Simulation summary

formula & symmetry & case & functional & remark & result \\
\hline
Zn₂CoMn & P4/mmm, No. 123 & - & HSE06 hybrid DFT & - & calculated band gap 0.00 eV \\
NbTaCSe₂ & - & freestanding sheet, bilayer, parallel stacking, Se over Se & rev-vdW-DF2 & doubtful & density of states within about 0.2 eV of the Fermi level 0.230 states/eV per atom \\
SnMg₂SrGe & I4mm, No. 107 & superlattice, 3/3 stacking & DFT (PBEsol) & - & density of states within about 0.4 eV of the Fermi level 0.364 states/eV per atom \\
YIrAs & I41md & - & DFT (PBEsol) & - & density of states within about 0.4 eV of the Fermi level 0.500 states/eV per atom \\
Ga₆Ba₂SiGe & Aem2, No. 39 & superlattice, 2/2 stacking & DFT (PBEsol) & doubtful & density of states within about 0.4 eV of the Fermi level 0.317 states/eV per atom \\
NbSe & P6̄m2, No. 187 & - & DFT (PBEsol) & - & density of states within about 0.4 eV of the Fermi level 0.653 states/eV per atom \\
HfVSe2S2 & P-3m1 & 2 + 2 superlattice & rMS-RPBEl & - & magnetic moment 0.19 μB/atom \\
Pt₂NbTiSi₂ & Pmc2₁, No. 26 & superlattice, 1/1 stacking & PBEsol+DMFT & - & largest lasting moment of a d shell in the paramagnet 0.189 μB; largest instantaneous moment of a d shell 1.746 μB; mass enhancement of the quasiparticles 1.150 \\
Na4SiGeO6 & Cm & 1 + 1 superlattice & r2SCAN meta-GGA & - & hole mass (harmonic mean over directions) 3.877 m_e \\
Bi₂Hf & P4/nmm, No. 129 & - & r2SCAN meta-GGA & - & formation energy -0.06 eV/atom \\
BiAu₂In & Amm2, No. 38 & - & WC & - & density of states within about 0.4 eV of the Fermi level 0.392 states/eV per atom \\
Cd2SiGeN4 & I-4 & 1 + 1 superlattice & r2SCAN meta-GGA & - & hole mass (harmonic mean over directions) 1.097 m_e \\